| Compound | Symmetry | Case | Theory | Result | experiment |
|---|---|---|---|---|---|
| NaCaMn3Si5O15H | P-1, #2 | - | r²SCAN+U | O 2p electron count per atom (filled states) 5.2; mean energy of the filled oxygen 2p states measured from the valence band edge -4.29 eV | - |
| Ba2Mn(HPO4)2(H2PO4)2 | P21/c | - | r²SCAN+U | electron effective mass mn* (density of states) 0.30 m_e; conduction-band effective DOS at 300 K 4.2e+18 cm^-3; gap to the next-higher conduction band in the same spin channel 0.96 eV; energy separation to the opposite-spin conduction band minimum 0.17 eV; hole effective mass 31 m_e; density-of-states mass md* for holes 10 m_e | - |
| MoV3Se8 | Pm, #6 | - | r²SCAN+rVV10 | DOS(EF) 0.12 per eV per atom | - |
| Co2Te5 | C2/c, #15 | - | DFT-r2SCAN | mean atomic volume 23.3 Å³ per atom | - |
| Al2ZnY2 | Immm, #71 | - | DFT-r2SCAN | DOS(EF) 0.63 per eV per atom | - |
| IrRbF6 | R-3m, #166 | - | DFT-r2SCAN | average Bader volume per Rb atom 25.1 Å^3; average Bader volume per Ir atom 10.9 Å^3; average Bader volume per F atom 15.8 Å^3 | - |
| Ti2Sc | Cmcm, #63 | - | DFT-r2SCAN | Drude plasma frequency 1.07 eV; rms Fermi velocity ⟨v_F²⟩^(1/2) 1.55 ×10⁵ m/s; electrical resistivity times electron MFP 73.2 ×10⁻¹⁶ Ω m²; ħω_p,min 1.03 eV; maximum plasma frequency 1.11 eV; ρλ along the most favorable axis 66.8 ×10⁻¹⁶ Ω m² | - |
| Ni4Cu4Zn | I4/mmm | - | DFT-r2SCAN | ρ × λ (worst axis) 14.8 ×10⁻¹⁶ Ω m² | - |
| AgNi2F6 | P-1 | - | DFT-HSE06 | highest Ni on-site moment magnitude within atom-centered spheres 1.74 μ_B; highest Ag on-site moment magnitude within atom-centered spheres 0.63 μ_B; highest F on-site moment magnitude within atom-centered spheres 0.15 μ_B | - |
| KMgTiCl6 | C2/c | - | r²SCAN+U+rVV10 | magnetic moment per atom 0.11 μB per atom | - |
| Cu2FeGeS4 | Pmn21 | - | DFT-r2SCAN | energy above the hull (EAH) 9 meV atom⁻¹; atomisation energy per atom 3.98 eV per atom; mass per unit volume 4.31 g/cm3 | Cu2FeGeS4 (tetragonal, I-42m): density = 4.25 g/cm³ (experimental density) |
| Al3SnB4O12 | R32, #155 | 119Sn Mössbauer parameters | DFT-r2SCAN | isomeric shift of Sn referred to CaSnO3 or SnO2 2.75 mm/s; ΔEQ(Sn) 0.35 mm/s; EFG tensor eigenvalue Vzz for Sn -4.27 ×10²¹ V/m²; η of the EFG at Sn 0.00 | - |